PBEsol predicts that Cs1 La1 O6 Ta2 [Fm-3m] has a density of states within about 0.2 eV of the Fermi level of 0.294 states/eV per atom, a shear modulus (Hill average) of 90.05 GPa, a Young's modulus (Hill average) of 235.5 GPa, an elastic constant C11 of 387.9 GPa, an elastic constant C12 of 112.3 GPa and an elastic constant C44 of 67.29 GPa.
PBEsol gives Cr2 Rh3 [I4/mmm] (+2.25% shear, axes [110] and [001]) a density of states within about 0.2 eV of the Fermi level of 0.970 states/eV per atom, an energy relative to the unstrained cell of 3.637 meV/atom and a shear stress of 4.066 GPa.
TM gives Ta6WMo [I4/mmm] (+1% biaxial strain in the (110) plane) a density of states within about 0.2 eV of the Fermi level of 1.111 states/eV per atom.
HSE06 gives SrTiH4 [R-3m] (at 8 GPa) a density of states within about 0.2 eV of the Fermi level of 0.174 states/eV per atom.